{"compound": "clean (110) facet of W", "system": "bis(ethylcyclopentadienyl)ruthenium adsorbed on a full inhibitor layer of butylphosphonic acid (bound by BuPO3H2 → PC4H10O3* + ½ H2; 5.4 per nm²), 1.48 nm² supercell", "method": "rev-vdW-DF2//r2SCAN+rVV10", "remark": "not checked against measurements", "molecular adsorption energy (negative if bound) [eV]": -0.49}
{"compound": "methylated a-SiO2 slab modeling SiOCH, bearing 2.8 Si-CH3 groups and 1.4 OH groups per nm²", "system": "SiH3(NSi2H6) adsorbed, 1.45 nm² supercell", "method": "HSE06-D3(BJ)//r2SCAN+rVV10", "remark": "not checked against measurements; one patch of a glass that a learned potential made; the slab may have a lower form", "molecular adsorption energy (negative if bound) [eV]": -0.73}
{"compound": "clean (111) facet of Cu", "system": "Hf(NO3)4 adsorbed on a full inhibitor layer of acetic acid (bound by AcOH → C2H3O2* + ½ H2; 6.7 per nm²), 1.48 nm² supercell", "method": "r2SCAN+rVV10", "remark": "not checked against measurements; the adsorbed precursor has a lower state, perhaps behind a barrier", "molecular adsorption energy (negative if bound) [eV]": -0.63}
{"compound": "amorphous MoO3 slab with a surface OH density of 4.1 per nm², modeling the native oxide on molybdenum", "system": "ethanol adsorbed, 1.46 nm² supercell", "method": "optB88-vdW//r2SCAN+rVV10", "remark": "not checked against measurements; one patch of a glass that a learned potential made", "molecular adsorption energy (negative if bound) [eV]": -1.20}